DFT results

## FeNi₃ (P6₃/mmc, no. 194), (0001) facet, 6.0 Å thick film
SCAN+rVV10 results
electron work function: 5.18 eV

## ScTiSi (P4/nmm), (001) surface, 21.5 Å film
r2SCAN+rVV10 results
electron work function: 3.26 eV

## Zn₂Ba (Imma, no. 74), (110) facet, 10.5 Å thick film
AM05 results
electron work function: 1.37 eV

## BaPtSi3 (I4mm), (100) surface, 4.4 Å film
GAM results
electron work function: 3.31 eV